Computed values

crystal  space group  system  method  remark  result
Pb3HfNb2O9  Cmmm  -  DFT (r2SCAN)  -  lattice parameter a 5.778 Å; unit cell dimension b 17.28 Å; c lattice constant 4.078 Å; density ρ 9.213 g cm⁻³; ⟨dNN⟩ 2.194 Å; d_min(Nb–first shell) 2.007 Å
GeSc2Te4  -  sheet, +0.8% uniaxial strain along a shortest lattice vector  DFT (PBEsol)  -  calculated band gap 0.75 eV
trigonal GeSi5  P3m1  ε_[0001] = +2%, uniaxial  DFT-LDA  -  calculated smallest direct gap 1.145 eV
MgZn2O3  Imm2  -1.2% uniaxial strain along [001]  DFT (PBEsol)  -  maximum first-shell bond length around oxygen 1.980 Å; average strain perpendicular to the loading direction 0.513 %
rhombohedral Zn2GaAl3O8  R-3m  -  DFT (PBEsol)  -  volume per atom 9.7 Å^3/atom
B2 LiAg  -  -  PET-MAD-S 1.6 (machine-learned potential)  -  incompressibility 42 GPa
6H-SiC  -  P63mc (form 1) before relaxation  DFT (r2SCAN)  doubtful: it includes the strain energy of another functional's geometry  energy relative to the R3m phase -0.03 meV per atom
GeSb2Se2Te2  -  two-dimensional structure, biaxial strain ε∥ = +3.6%  DFT (r2SCAN)  doubtful  E_vac − E_VBM 4.64 eV
Al2BN3  -  two-dimensional structure  PBE+D3  without LO-TO splitting  ω_max(Γ) 1130 cm-1
orthorhombic AsNbO4  Cmmm  -  DFT-LDA  -  density ρ 5.545 g cm⁻³; ⟨dNN⟩ 1.987 Å; lattice parameter a 6.653 Å; unit cell dimension b 6.772 Å; c lattice constant 3.082 Å; mean distance between the arsenic site and the 6 closest atoms 2.079 Å
orthorhombic CaZnO2  Cmmm  -  DFT-LDA  -  volume per atom 14.6 Å^3/atom
TiTaNbRu3  Amm2  -1.2% biaxial strain in the (010) plane  DFT-LDA  -  near-Fermi-level density of states (DOS, window half-width ≈ 0.2 eV) 0.808 states/eV per atom
Pd2Ni2GeSi3  Pm  +1% biaxial strain in the (001) plane  DFT (PBEsol)  -  maximum first-shell bond length around germanium 2.528 Å; perpendicular strain ε⊥ along the (001) normal -1.081 %
orthorhombic SrVF6  Cmme  -  DFT (r2SCAN)  -  maximum local spin moment 1.000 μB
rhombohedral Cd5S3Se2  R3m  -  DFT (r2SCAN)  -  density ρ 5.056 g cm⁻³; ⟨dNN⟩ 2.576 Å; lattice parameter a 4.233 Å; c lattice constant 51.83 Å; mean distance between the cadmium site and the 4 closest atoms 2.593 Å
LiNb2O5  Cmcm  -  AM05  -  heat of formation -2.58 eV per atom
hexagonal HfN  P63/mmc  uniaxial strain ∥ [0001]: +3.6%, transverse dimensions constant  MACE-MPA-0 (machine-learned potential)  -  elastic strain energy 23.00 meV per atom; uniaxial normal stress (compression negative) 16.80 GPa
B2 RuGa  Pm-3m  using the RuAl cell parameters  RPBE  -  near-Fermi-level density of states (DOS, window half-width ≈ 0.2 eV) 0.898 states/eV per atom; average band velocity magnitude at EF 4.767 10⁵ m/s
orthorhombic ReTiMo2Te8  Pmm2  +3.38% [100]/[010] shear strain  optB86b-vdW  -  calculated band gap 0.00 eV
orthorhombic Ba3HfTi2O9  Pmm2  +1.6% (001) biaxial strain, out-of-plane dimension fixed  DFT (r2SCAN)  -  average in-plane stress (tensile positive) 6.097 GPa
trigonal Al2PSb  P3m1  ε_[11-20] = -1.5%, uniaxial  DFT-LDA  doubtful: the gap is so narrow that the bands may be inverted  orientationally averaged effective hole mass (harmonic average) 0.270 mₑ
tetragonal ZnP4  P41212  ε_[100] = +2.4%, uniaxial  revPBE+D3(BJ)  -  calculated band gap 0.76 eV
Sn2GeC  I212121  +3.6% biaxial strain in the (001) plane, other dimensions held  DFT (PBEsol)  -  ⟨dNN⟩ 2.303 Å; d_min(Sn–first shell) 2.279 Å; maximum first-shell bond length around tin 2.829 Å
orthorhombic BPTe4  I222  -  r²SCAN+D3(BJ)  -  near-Fermi-level density of states (DOS, window half-width ≈ 0.2 eV) 0.233 states/eV per atom